Q: What does r2SCAN give for YTiSbO6 [#149]?
A: The 5p-projected electron count per Sb site in the occupied bands is 1.0, the occupied Sb 5p band center relative to the valence band maximum is -4.22 eV, the 2p-projected electron count per O site in the occupied bands is 5.0 and the occupied O 2p band center relative to the valence band maximum is -1.91 eV.

Task: estimate the r2SCAN result for Ba2ThIrO6 [#225].
Answer: 5p-projected electron count per Ba site in the occupied bands 5.9, band center ε_5p − EF of occupied Ba states -12.88 eV, 6d-projected electron count per Th site in the occupied bands 1.6, band center ε_6d − EF of occupied Th states -4.23 eV, 5f-projected electron count per Th site in the occupied bands 0.8 and band center ε_5f − EF of occupied Th states -3.33 eV

Task: estimate the r2SCAN result for Ca2NiSn8 [#123].
Answer: 3d-projected electron count per Ni site in the occupied bands 8.9, band center ε_3d − EF of occupied Ni states -2.11 eV, 5s-projected electron count per Sn site in the occupied bands 1.6, band center ε_5s − EF of occupied Sn states -7.08 eV, 5p-projected electron count per Sn site in the occupied bands 2.7 and band center ε_5p − EF of occupied Sn states -3.22 eV

Q: What does r2SCAN+rVV10 give for C30H20Cu4N2O16 [#2]?
A: The 2p-projected electron count per N site in the occupied bands is 3.4, the occupied N 2p band center relative to the valence band maximum is -5.07 eV, the 1s-projected electron count per H site in the occupied bands is 0.6, the occupied H 1s band center relative to the valence band maximum is -6.23 eV, the 3d-projected electron count per Cu site in the occupied bands is 9.2 and the occupied Cu 3d band center relative to the valence band maximum is -2.17 eV.

Task: estimate the r2SCAN+rVV10 result for InSe (indium(II) selenide) [#58].
Answer: 5s-projected electron count per In site in the occupied bands 1.1, occupied In 5s band center relative to the valence band maximum -5.22 eV, 5p-projected electron count per In site in the occupied bands 1.6, 4p-projected electron count per Se site in the occupied bands 4.5 and occupied Se 4p band center relative to the valence band maximum -2.61 eV

Q: What does r2SCAN give for Ru5Si3 [P63/mcm]?
A: The 4d-projected electron count per Ru site in the occupied bands is 7.4, the band center ε_4d − EF of occupied Ru states is -3.12 eV, the 3p-projected electron count per Si site in the occupied bands is 2.6 and the band center ε_3p − EF of occupied Si states is -5.03 eV.

Q: What does r2SCAN give for RbHgRhF6 [P312]?
A: The 2p-projected electron count per F site in the occupied bands is 5.6 and the occupied F 2p band center relative to the valence band maximum is -4.18 eV.

Q: What does r2SCAN give for Sc4Rh3Ga [P4/mmm]?
A: The 4p-projected electron count per Ga site in the occupied bands is 2.5 and the band center ε_4p − EF of occupied Ga states is -2.58 eV.

Q: What does r2SCAN give for VCrGe [#62]?
A: The 3d-projected electron count per V site in the occupied bands is 3.9, the band center ε_3d − EF of occupied V states is -2.08 eV, the 3d-projected electron count per Cr site in the occupied bands is 5.1, the band center ε_3d − EF of occupied Cr states is -2.28 eV, the 4s-projected electron count per Ge site in the occupied bands is 1.4 and the band center ε_4s − EF of occupied Ge states is -9.76 eV.

Q: What does r2SCAN give for TiPd6Cu5 [Cmmm]?
A: The 3d-projected electron count per Ti site in the occupied bands is 2.7, the band center ε_3d − EF of occupied Ti states is -2.98 eV, the 4d-projected electron count per Pd site in the occupied bands is 9.4, the band center ε_4d − EF of occupied Pd states is -3.15 eV, the 3d-projected electron count per Cu site in the occupied bands is 9.8 and the band center ε_3d − EF of occupied Cu states is -2.37 eV.

Q: What does r2SCAN give for Cu2IrGa [P4/mmm]?
A: The 4p-projected electron count per Ga site in the occupied bands is 2.4 and the band center ε_4p − EF of occupied Ga states is -4.68 eV.

Q: What does r2SCAN give for Y6Pt2Zn [#71]?
A: The 4d-projected electron count per Y site in the occupied bands is 2.1, the band center ε_4d − EF of occupied Y states is -1.64 eV, the 5d-projected electron count per Pt site in the occupied bands is 9.0, the band center ε_5d − EF of occupied Pt states is -3.83 eV, the 3d-projected electron count per Zn site in the occupied bands is 9.9 and the band center ε_3d − EF of occupied Zn states is -6.88 eV.

Task: estimate the r2SCAN+U result for TlPbUCl6 [#163].
Answer: 6d-projected electron count per U site in the occupied bands 1.6, 5f-projected electron count per U site in the occupied bands 3.2, occupied U 5f band center relative to the valence band maximum -0.12 eV, 3p-projected electron count per Cl site in the occupied bands 5.4 and occupied Cl 3p band center relative to the valence band maximum -4.10 eV

Q: What does r2SCAN+rVV10 give for CaAs2S4 [#1]?
A: The 4s-projected electron count per As site in the occupied bands is 1.8, the occupied As 4s band center relative to the valence band maximum is -10.34 eV, the 4p-projected electron count per As site in the occupied bands is 2.8, the 3p-projected electron count per S site in the occupied bands is 4.7 and the occupied S 3p band center relative to the valence band maximum is -2.50 eV.

Q: What does r2SCAN+rVV10 give for CsRbTlBi [#44]?
A: The 6p-projected electron count per Tl site in the occupied bands is 1.8, the 6s-projected electron count per Bi site in the occupied bands is 1.7, the band center ε_6s − EF of occupied Bi states is -10.27 eV, the 6p-projected electron count per Bi site in the occupied bands is 4.0 and the band center ε_6p − EF of occupied Bi states is -1.43 eV.

Q: What does r2SCAN give for Ti2Pd5Pt [#55]?
A: The 3d-projected electron count per Ti site in the occupied bands is 2.7, the band center ε_3d − EF of occupied Ti states is -3.19 eV, the 4d-projected electron count per Pd site in the occupied bands is 9.3, the band center ε_4d − EF of occupied Pd states is -3.81 eV, the 5d-projected electron count per Pt site in the occupied bands is 9.0 and the band center ε_5d − EF of occupied Pt states is -4.15 eV.

Task: estimate the r2SCAN+rVV10 result for Y5Ru2Te2 [#63].
Answer: 4d-projected electron count per Y site in the occupied bands 2.0, band center ε_4d − EF of occupied Y states -2.05 eV, 4d-projected electron count per Ru site in the occupied bands 7.5, band center ε_4d − EF of occupied Ru states -2.00 eV, 5s-projected electron count per Te site in the occupied bands 1.7 and band center ε_5s − EF of occupied Te states -12.18 eV

Q: What does r2SCAN+rVV10 give for ZnC2H6 [#14]?
A: The 3d-projected electron count per Zn site in the occupied bands is 9.9, the occupied Zn 3d band center relative to the valence band maximum is -5.07 eV, the 2p-projected electron count per C site in the occupied bands is 3.8, the occupied C 2p band center relative to the valence band maximum is -2.90 eV, the 1s-projected electron count per H site in the occupied bands is 0.8 and the occupied H 1s band center relative to the valence band maximum is -5.93 eV.

Q: What does r2SCAN+rVV10 give for Ag2Br3 [C2/m]?
A: The 4d-projected electron count per Ag site in the occupied bands is 9.8, the band center ε_4d − EF of occupied Ag states is -3.05 eV, the 4p-projected electron count per Br site in the occupied bands is 5.4 and the band center ε_4p − EF of occupied Br states is -2.56 eV.

Q: What does r2SCAN+rVV10 give for K4ZrTe4 [P42/nmc]?
A: The 3p-projected electron count per K site in the occupied bands is 6.0, the occupied K 3p band center relative to the valence band maximum is -13.56 eV, the 4d-projected electron count per Zr site in the occupied bands is 2.9, the 5s-projected electron count per Te site in the occupied bands is 1.8, the occupied Te 5s band center relative to the valence band maximum is -9.54 eV and the 5p-projected electron count per Te site in the occupied bands is 4.9.

Task: estimate the r2SCAN+rVV10 result for C14H28CoN2O16P4 [P-1].
Answer: 2p-projected electron count per C site in the occupied bands 2.9, occupied C 2p band center relative to the valence band maximum -5.46 eV, 3p-projected electron count per P site in the occupied bands 1.1, occupied P 3p band center relative to the valence band maximum -7.36 eV, 2p-projected electron count per O site in the occupied bands 4.9 and occupied O 2p band center relative to the valence band maximum -5.20 eV

Q: What does r2SCAN give for SrRh3Ga2 [#191]?
A: The 4d-projected electron count per Rh site in the occupied bands is 8.5, the band center ε_4d − EF of occupied Rh states is -2.06 eV, the 4s-projected electron count per Ga site in the occupied bands is 1.2, the band center ε_4s − EF of occupied Ga states is -6.83 eV, the 4p-projected electron count per Ga site in the occupied bands is 2.1 and the band center ε_4p − EF of occupied Ga states is -3.11 eV.

Q: What does r2SCAN+rVV10 give for C8H18Cu2I2N2 [#14]?
A: The 2p-projected electron count per C site in the occupied bands is 2.9, the occupied C 2p band center relative to the valence band maximum is -6.49 eV, the 5p-projected electron count per I site in the occupied bands is 5.5 and the occupied I 5p band center relative to the valence band maximum is -2.74 eV.

Task: estimate the r2SCAN+U result for V4OF11 [#1].
Answer: 3d-projected electron count per V site in the occupied bands 2.9, occupied V 3d band center relative to the valence band maximum -2.88 eV, 2p-projected electron count per O site in the occupied bands 4.6, occupied O 2p band center relative to the valence band maximum -3.85 eV, 2p-projected electron count per F site in the occupied bands 5.6 and occupied F 2p band center relative to the valence band maximum -5.10 eV

Task: estimate the r2SCAN result for Hf2Pt3Zn2 [#12].
Answer: 5d-projected electron count per Hf site in the occupied bands 3.1, band center ε_5d − EF of occupied Hf states -3.58 eV, 5d-projected electron count per Pt site in the occupied bands 9.0, band center ε_5d − EF of occupied Pt states -4.22 eV, 3d-projected electron count per Zn site in the occupied bands 10 and band center ε_3d − EF of occupied Zn states -7.81 eV

Q: What does r2SCAN+rVV10 give for Na3PaGe2Te6 [#12]?
A: The 6d-projected electron count per Pa site in the occupied bands is 2.9, the 5f-projected electron count per Pa site in the occupied bands is 1.7, the occupied Pa 5f band center relative to the valence band maximum is -0.98 eV, the 4s-projected electron count per Ge site in the occupied bands is 1.9, the occupied Ge 4s band center relative to the valence band maximum is -6.63 eV and the 4p-projected electron count per Ge site in the occupied bands is 2.0.

Task: estimate the r2SCAN result for Sr2ZnS3 [#62].
Answer: 3d-projected electron count per Zn site in the occupied bands 10, occupied Zn 3d band center relative to the valence band maximum -6.09 eV, 3p-projected electron count per S site in the occupied bands 5.4 and occupied S 3p band center relative to the valence band maximum -1.63 eV

Q: What does r2SCAN give for Ti2Pt9Cu [P4/mmm]?
A: The 3d-projected electron count per Ti site in the occupied bands is 2.8, the band center ε_3d − EF of occupied Ti states is -3.08 eV, the 5d-projected electron count per Pt site in the occupied bands is 8.9, the band center ε_5d − EF of occupied Pt states is -3.72 eV, the 3d-projected electron count per Cu site in the occupied bands is 9.7 and the band center ε_3d − EF of occupied Cu states is -2.07 eV.

Q: What does r2SCAN give for La5Zr3N8 [#166]?
A: The 5d-projected electron count per La site in the occupied bands is 1.6, the band center ε_5d − EF of occupied La states is -2.89 eV, the 4f-projected electron count per La site in the occupied bands is 0.2, the band center ε_4f − EF of occupied La states is -2.41 eV, the 4d-projected electron count per Zr site in the occupied bands is 2.1 and the band center ε_4d − EF of occupied Zr states is -3.37 eV.

Q: What does r2SCAN give for Zr2TiAuO [P4/mmm]?
A: The 2p-projected electron count per O site in the occupied bands is 4.8 and the band center ε_2p − EF of occupied O states is -7.89 eV.

Task: estimate the r2SCAN result for Zr9V4S [#63].
Answer: 4d-projected electron count per Zr site in the occupied bands 3.1, band center ε_4d − EF of occupied Zr states -1.41 eV, 3d-projected electron count per V site in the occupied bands 3.9, band center ε_3d − EF of occupied V states -1.16 eV, 3p-projected electron count per S site in the occupied bands 4.5 and band center ε_3p − EF of occupied S states -5.91 eV

Task: estimate the r2SCAN result for YNi2Al [#194].
Answer: 4d-projected electron count per Y site in the occupied bands 2.1, band center ε_4d − EF of occupied Y states -2.39 eV, 3d-projected electron count per Ni site in the occupied bands 8.9, band center ε_3d − EF of occupied Ni states -1.90 eV, 3p-projected electron count per Al site in the occupied bands 2.5 and band center ε_3p − EF of occupied Al states -2.95 eV